Simulation summary

[DFT (r2SCAN)] WC (P-6m2), WC-type structure, in shear on (0001) along [2-1-10], other stresses relaxed: lowest Christoffel eigenvalue ρv² over all propagation directions at 14% shear strain = 143.5 GPa
[rev-vdW-DF2] pristine AlN(10-10), band of the antisymmetric Al-N stretch of N bonded to three Al and Hf (mixed with the Hf-N stretch of N bonded to three Al and Hf; the highest in wavenumber of 3 such; one mode per cell) at the reacting site after the step Hf(NMe2)4 → Hf(NMe2)3* + NMe2*, 0.9 nm² cell (remark: the product may have lower forms): ⟨d⟩ of the stretching bonds = 1.889 Å
[hybrid DFT (HSE06)] Ge vacancy near the SiO2/Si0.5Ge0.5(001) interface (Si0.5Ge0.5 strained to Si), 6.4 Å into the Si0.5Ge0.5 from interface 1, at a site bonded to 2 Ge + 2 Si, Fermi level at the VBM of Si0.5Ge0.5, against Ge (remark: one site in one model; the defect moves or rebonds away from this site; not checked against measurements): defect formation energy in charge state -4 = 6.31 eV
[PBEsol on rescaled r2SCAN geometries] Cu2Al3 (P-3m1), substrate-free layer, 1.14 nm thick, parallel to the (10-10) plane, 10 atomic layers, both faces Al-terminated, 300 K, current along [0001] (remark: not checked against measurements): ballistic conductance per unit width = 5.06 G₀/nm, area-normalized ballistic conductance = 0.345 ×10¹⁵ S/m², ratio of ballistic conductance per cross-sectional area to that of the bulk = 0.603, conductivity ratio σ/σ_bulk assuming equal, constant relaxation times = 0.339